compound  symmetry  functional  result
MoPd2Ge3  Pmc21, No. 26  PBEsol  V/N 15.5 Å³ per atom
Al3BAs2P2  Cm  GW (G₀W₀@r2SCAN)  computed energy gap 1.85 eV
W2TiMoS8  P3m1, No. 156  optB86b-vdW  density of electronic states g(E) within roughly 0.4 eV on either side of the Fermi level 0.150 states/eV per atom
WPd7  I4/mmm, No. 139  PET-OMat-S (machine-learned potential)  B0 178 GPa